Calculated properties

With DFT (r2SCAN), we obtain for intermetallic HfTi2Mn9 in C2/m an E above hull of 83 meV/atom.

With DFT (r2SCAN), we obtain for intermetallic Ti4Mn3Ga in Pmmm an E above hull of 34 meV/atom.

Calculations on SnP7 in P21/c with DFT (r2SCAN) yield an E above hull of 27 meV/atom.

With r²SCAN+rVV10, we obtain for Sr6PtP2N in P21/c an E above hull of 83 meV/atom, an E_coh per atom of 3.93 eV atom⁻¹, a crystallographic density D_x of 4.63 g/cm3 and a formation energy with SOC of -0.950 eV atom⁻¹.

With DFT (r2SCAN), we obtain for V2GaAl2 in C2/c an E above hull of 95 meV/atom.

Calculations on intermetallic Mg5In12Sn2 in C2/m with DFT (r2SCAN) yield an E above hull of 88 meV/atom.

With r²SCAN+rVV10, we obtain for NpSe2I2 in C2/m an E above hull of 32 meV/atom.

Calculations on Na2MgNpSe4 (sodium magnesium neptunium selenide) in P2/m with DFT (r2SCAN) yield an E above hull of 15 meV/atom.

With DFT (r2SCAN), we obtain for intermetallic Ti2Pd3Al in P2/m an E above hull of 22 meV/atom, an E_coh per atom of 4.89 eV atom⁻¹, a DOS(E_F) of 0.50 per eV per atom, an unenhanced Sommerfeld coefficient γ of 7.08 mJ/(mol K²) and a crystallographic density D_x of 8.10 g/cm3.

With DFT (r2SCAN), we obtain for intermetallic V8Al7 in P4_2/mnm an E above hull of 113 meV/atom.

Calculations on Cs12PaO7 in R-3 with r²SCAN+rVV10 yield an E above hull of 10 meV/atom, an E_coh per atom of 3.44 eV atom⁻¹, a DOS(E_F) of 0.17 per eV per atom, an unenhanced Sommerfeld coefficient γ of 8.2 mJ/(mol K²), a crystallographic density D_x of 3.60 g/cm3 and a formation energy with SOC of -1.636 eV atom⁻¹.

Calculations on intermetallic VAgAl in P4/nmm with DFT (r2SCAN) yield an E above hull of 66 meV/atom.

Calculations on Sm5Ge3C in P63/mcm with DFT (r2SCAN) yield an E above hull of 63 meV/atom.

With DFT (r2SCAN), we obtain for Ba3LaO4 (barium lanthanum oxide) in Pmn2_1 an E above hull of 81 meV/atom, an E_coh per atom of 5.48 eV atom⁻¹ and a crystallographic density D_x of 5.28 g/cm3.

With DFT (r2SCAN), we obtain for ordered Ta0.5Nb1.5S3 in P6_322 an E above hull of 41 meV/atom.

Calculations on Cs2NiI4 (cesium nickel iodide) in P4/mmm with r²SCAN+U+rVV10 yield an E above hull of 138 meV/atom, a crystallographic density D_x of 3.94 g/cm3 and a formation energy with SOC of -1.001 eV atom⁻¹.